Computed values

Sb8Se5STe6 (space group Cm) by HSE06+D3(BJ) (remark: doubtful: it includes the strain energy of another functional's geometry) → enthalpy of mixing ΔH_mix from the R3m end members Sb4Se3Te3 and Sb4S3Te3 -0.708 meV/atom
Sb8SeS5Te6 (space group Cm) by PET-OMat-S (machine-learned potential) (remark: doubtful: it includes the strain energy of another functional's geometry) → enthalpy of mixing ΔH_mix from the R3m end members Sb4Se3Te3 and Sb4S3Te3 -1.201 meV/atom